DFT results

Mn3Se2Sn2 in R-3m, rhombohedral, keeping the Mn3Sn2S2 lattice by SCAN (remark: doubtful: a control may not isolate what it is meant to, or may not be quite as described) → magnetization M 0.9 μB/atom
MgSc2Te4 in R-3m, rhombohedral by r²SCAN+D3(BJ) → elastic-constant Debye temperature TD 222.8 K
Cu8Ru in I4/mmm, tetragonal by MACE-MPA-0 (machine-learned potential) (remark: without LO-TO splitting) → highest Γ-point phonon frequency 211 1/cm
C10H24Cu2N4O8 in P-1, triclinic, under 4 GPa pressure by rVV10 (remark: not the ground state) → magnetization M 0.0 μB/atom
Rb2Si3Te5 in C2/m, monoclinic by HSE → E_f -0.3 eV/atom
Ge5In2Sn3Sr4Zn6 in Fmm2, orthorhombic by HSE (remark: doubtful) → DOS near EF (about ±0.4 eV) 0.157 states/eV per atom
HfO8SiTiZr in I-4, tetragonal by GGA-PBEsol → lattice constant a 4.851 Å, c-axis length 10.38 Å, ρ_calc 6.442 g/cc, mean nearest-neighbour (NN) spacing 1.821 Å
Bi4ScSe7 in P-3m1, trigonal by HSE (remark: doubtful: it includes the strain energy of another functional's geometry) → E_f -0.6 eV/atom
demicheleite-(Br) (bismuth sulfide bromide) by r²SCAN+D3(BJ) → average electron effective mass 0.43 mₑ
LaMnO6Sb in P312, trigonal by rVV10+U → computed energy band gap 2.0 eV
niobium(V) oxide (Nb2O5) in Pbam, orthorhombic by r²SCAN0 → computed energy band gap 5.1 eV; vs lab value: Nb2O5 (U3O8 type): band gap = 3.3 eV
Bi3S4 in R-3m, rhombohedral, -0.8% (0001) biaxial strain by rVV10 → DOS near EF (about ±0.2 eV) 0.364 states/eV per atom, energy relative to the unstrained structure 1.072 meV atom⁻¹, direction-averaged in-plane stress σip (positive for tension) -0.625 GPa